Calculated properties

Formula; Space group; Case; Theory; Remark; Result
amorphous phase of In-Ga-Zn-O with 1:4:1 cation stoichiometry; -; "O atom (bonded to 3 Ga; 3.35 Å from the defect) at an O vacancy (charge +2; the missing O was bonded to 3 Ga; nearest metals Ga at 2.0 Å, Ga at 2.1 Å, Ga at 2.2 Å, Ga at 2.9 Å and Ga at 3.5 Å)"; LAK on r2SCAN geometries; "such values missed their lab check; a learned potential made the glass; includes a lasting rearrangement of the glass"; NQCC C_Q for ¹⁷O 3.75 MHz
LaMgSi2; I41/amd; r2SCAN structure; GGA-PBEsol; -; "resistivity–mean free path product for transport along a, constant-λ approximation 27.1 ×10⁻¹⁶ Ω m²; ρλ along the c axis at constant λ 53.6 ×10⁻¹⁶ Ω m²; product of bulk resistivity and electron mean free path ρ0λ (constant λ, conductivity averaged over directions) 32.5 ×10⁻¹⁶ Ω m²"